* 4H-SiC (P63mc), La on Si's site, 4H polytype, quasi-cubic (k) Si site, neutral, 1 unpaired electron: hybrid DFT (HSE06) (remark: from a small supercell, whose images affect the defect strongly; the force constants are rough) minimum principal value of the onsite force-constant tensor Φ$_{ii}$ of the lanthanum atom 15.9 eV/Å², on-site force constant of La along the intermediate principal axis 16.8 eV/Å², on-site force constant of La along the stiffest direction 20.3 eV/Å²